Calculated properties

Q: What does optPBE-vdW give for Te₂PtS₆ in #12 (+1.5% uniaxial strain along [010])?
A: The calculated min. direct gap is 0.695 eV.

Task: estimate the M08-HX result for Mg3Zn5S6Se2 in P3m1.
Answer: calculated min. direct gap 5.250 eV

Q: What does PBEsol0 give for InGeTe₃ in #148 (-3% biaxial strain in the (0001) plane)?
A: The calculated min. direct gap is 1.584 eV.

Task: estimate the HSE06 result for In2Al4P3Sb3 in P3m1.
Answer: calculated min. direct gap 0.266 eV